Calculated properties

InPSe2S2 (C2/m) by the static χ⁽²⁾, static, by perturbation theory → maximum static SHG coefficient for parallel polarizations 0.00 pm/V, static Kurtz–Perry effective NLO coefficient d_KP 0.00 pm/V
Nd2(XeF2)5(AsF6)6 (C2/m) by the static χ⁽²⁾, static, by perturbation theory → maximum static SHG coefficient for parallel polarizations 0.00 pm/V, static Kurtz–Perry effective NLO coefficient d_KP 0.00 pm/V
Nb₃TeI₃Cl₄ (P3m1) by r2SCAN, static, by perturbation theory → maximum static SHG coefficient for parallel polarizations 408.96 pm/V, static Kurtz–Perry effective NLO coefficient d_KP 168.69 pm/V
BPON2 (Cc) by r2SCAN, static, by perturbation theory → maximum static SHG coefficient for parallel polarizations 6.92 pm/V, static Kurtz–Perry effective NLO coefficient d_KP 3.52 pm/V
α-LiSiON by r2SCAN, static, by perturbation theory → maximum static SHG coefficient for parallel polarizations 0.41 pm/V, static Kurtz–Perry effective NLO coefficient d_KP 0.32 pm/V
GeNb₉O₉Cl₂₀F (Cm) by r2SCAN, static, by perturbation theory → maximum static SHG coefficient for parallel polarizations 75.95 pm/V, static Kurtz–Perry effective NLO coefficient d_KP 33.68 pm/V
Ga₁₉P₇Se₁₃ (Cm) by r2SCAN, static, by perturbation theory → maximum static SHG coefficient for parallel polarizations 52.24 pm/V, static Kurtz–Perry effective NLO coefficient d_KP 24.32 pm/V
NaHgAsS4 (I-4) by r2SCAN, static, by perturbation theory → maximum static SHG coefficient for parallel polarizations 55.80 pm/V, static Kurtz–Perry effective NLO coefficient d_KP 40.84 pm/V